DFT results

chalcopyrite AgAlSe2 in I-42d, V substituting for Ag, 10% V / HSE06 hybrid DFT / theoretical widest gap near the Fermi level 0.981 eV / theoretical gap between filled and empty levels 0.520 eV / net spin moment of the cell 4 μB / largest spin moment on one atom 3.080 μB [measured: undoped AgAlSe2 (chalcopyrite, I-42d): band gap = 2.55 eV]
bixbyite indium sesquioxide in Ia-3, Au(In) (site 1 of 2), 1/16 substitution / optB88-vdW (remark: doubtful: it includes the strain energy of another functional's geometry) / substitution energy 5.11 eV
Al5P4Sb in Cm, (010) slab, film 5.9 angstroms in thickness / HSE12s / electron affinity 5.01 eV
Pd2NiTe2 in Ibam / PET-OMat-S (machine-learned potential) / volume 18.8 Å³/atom
Ba2SrEuPd4Zn4 in C2/m / DFT (PBEsol) / volume 23.7 Å³/atom
uranyl difluoride in R-3m / rVV10 / hole mass (harmonic mean over directions) 4.793 m_e
CaPt2 in P63/mmc, (10-10) slab, film 13.9 angstroms in thickness / r2SCAN meta-GGA / density of states within about 0.2 eV of the Fermi level 0.583 states/eV per atom
Hf4Ru7Ge6 in Im-3m, Nb(Hf), 1/8 substitution / LAK (remark: doubtful: it includes the strain energy of another functional's geometry) / substitution energy 1.40 eV
ScZr2InN in P4/mmm, neutral N vacancy, 30-atom cell, from the pure elements / DFT (PBEsol) / formation energy 4.31 eV
PtCu3Zn in C2/m / rMS-RPBEl / density of states within about 0.2 eV of the Fermi level 0.336 states/eV per atom
Ta5Nb2Ni6, (10-11) thin film, thickness: approx. 8 Å, indexing: ordered cell, substitution: Ti for outermost Nb / HSE06 hybrid DFT / theoretical band gap 0.00 eV
Sn4Bi2P in R-3m, (10-11) surface, 7.4 Å film / r2SCAN meta-GGA (remark: doubtful) / density of states within about 0.2 eV of the Fermi level 0.428 states/eV per atom
Nb5Te4 in I4/m, (110) slab, film 21.8 angstroms in thickness / HSEsol / theoretical band gap 0.00 eV
Zr3TiO in Pm-3m, neutral Ti vacancy, 35-atom cell / HSEsol / density of states within about 0.4 eV of the Fermi level 0.661 states/eV per atom
orthorhombic MgSiN2 in Pna21, Re substituting for Mg, 25% Re / MVS / net spin moment of the cell 0.997 μB
211 MAX phase Ta2AlC, (10-10) slab, film 13.3 angstroms in thickness / HSE06 hybrid DFT / work function 4.22 eV
Cs2SeF2Cl4 in I4/mmm, Cl(i) (q = 0), 36-site supercell / r²SCAN+D4 / net spin moment of the cell 1 μB / largest spin moment on one atom 0.498 μB
coloradoite (mercuric telluride), Bi(Hg), 1/16 substitution / DFT-LDA (remark: doubtful: it includes the strain energy of another functional's geometry) / substitution energy 1.09 eV
lanthanum cobalt manganese oxide in R-3, (11-20) slab, film 10.9 angstroms in thickness / HSE06 hybrid DFT / electron affinity 4.37 eV
U4ReOsAl6 in P-3m1, (10-10) slab, film 4.5 angstroms in thickness / rVV10 (remark: doubtful: it includes the strain energy of another functional's geometry) / surface energy 1.68 J/m2
Hf3Ir2CuAl3 in P31m, Au(Ir), 1/6 substitution / r2SCAN meta-GGA / substitution energy 1.08 eV
Ru2PtAl3 in Cmmm, Zn(Al) (14-fold site), 1/12 substitution / MACE-MPA-0 (machine-learned potential) / substitution energy 1.48 eV
digallium pentatelluride in I4/m, Ru(Ga), 1/8 substitution / r2SCAN meta-GGA / lattice constant a 8.086 Å / lattice constant c 6.958 Å / mean distance from the doped site to its 4 nearest neighbours 2.564 Å / change in volume per atom -0.975 %
V2CoNi2Si4 in P3m1 / MACE-MPA-0 (machine-learned potential) / volume 13.7 Å³/atom
LaNiO3 in R-3c, Rh substituting for Ni, 25% Rh / r²SCAN-L / density of states within about 0.4 eV of the Fermi level 0.373 states/eV per atom / spin polarisation near the Fermi level 41.57 % / net spin moment of the cell 3.001 μB / largest spin moment on one atom 1.241 μB
TiRh2Co in C2/m / r2SCAN meta-GGA / density of states within about 0.4 eV of the Fermi level 0.690 states/eV per atom / spin polarisation near the Fermi level -34.08 % / largest spin moment on one atom 2.102 μB
Ti2Ga in Cmcm, (001) slab, film 4.5 angstroms in thickness / r2SCAN meta-GGA / density of states within about 0.2 eV of the Fermi level 1.602 states/eV per atom
RbH2SeI in Pmma / rev-vdW-DF2 / shear modulus (Hill average) 3.02 GPa / Young's modulus (Hill average) 7.81 GPa / Poisson's ratio (Hill average) 0.294
Ti3Te in P1, Se substituting for Te, 1 in 8 / OFR2 / density of states within about 0.4 eV of the Fermi level 0.870 states/eV per atom
SrRhNiGa2 in I-4m2 / vdW-DF3-opt2 / density of states within about 0.2 eV of the Fermi level 0.403 states/eV per atom
Ga5AlN4P2 in R3, Al(Ga) (q = 0) (next to 4 N), 24-site supercell / GW (G0W0 from r²SCAN) / theoretical widest gap near the Fermi level 1.721 eV / theoretical gap between filled and empty levels 1.721 eV
Sc2Pt4ZnSi3 in P-4m2, Zn(Si) (q = 0) (8-fold site), 30-site supercell / HSE06 hybrid DFT / density of states within about 0.4 eV of the Fermi level 0.444 states/eV per atom